{"compound": "Hf1 I2 Se2", "space_group": "C2/m", "method": "DFT (LDA)", "harmonic mean of the directional hole effective masses [mₑ]": 1.771}